NaGe₂N₃ (Cmc2₁) was studied in DFT-r2SCAN, where its Debye sound velocity equals 4.69 km/s, its highest acoustic velocity v_max over all propagation directions equals 8.01 km/s, its speed of the slowest acoustic mode in its slowest direction equals 3.71 km/s, its longitudinal acoustic impedance of the polycrystalline aggregate equals 35.7 MRayl and its Cahill's glass limit of the phonon thermal conductivity at room temperature equals 1.31 W/mK. Within r2SCAN+rVV10, Ag₂ZnSiS₄ (Pc) is found to have a Debye sound velocity of 2.34 km/s, a highest acoustic velocity v_max over all propagation directions of 5.21 km/s, a speed of the slowest acoustic mode in its slowest direction of 1.87 km/s, a longitudinal acoustic impedance of the polycrystalline aggregate of 20.7 MRayl and a Cahill's glass limit of the phonon thermal conductivity at room temperature of 0.61 W/mK. Within DFT-r2SCAN, Zn₂PI (I4̄2d) is found to have a Debye sound velocity of 2.34 km/s, a highest acoustic velocity v_max over all propagation directions of 4.16 km/s, a speed of the slowest acoustic mode in its slowest direction of 1.77 km/s, a longitudinal acoustic impedance of the polycrystalline aggregate of 18.3 MRayl and a Cahill's glass limit of the phonon thermal conductivity at room temperature of 0.50 W/mK. LiGaMo₂O₈ (P1̄) was studied in DFT-r2SCAN, where its Debye sound velocity equals 2.97 km/s, its highest acoustic velocity v_max over all propagation directions equals 6.25 km/s, its speed of the slowest acoustic mode in its slowest direction equals 1.86 km/s, its longitudinal acoustic impedance of the polycrystalline aggregate equals 20.8 MRayl and its Cahill's glass limit of the phonon thermal conductivity at room temperature equals 0.94 W/mK.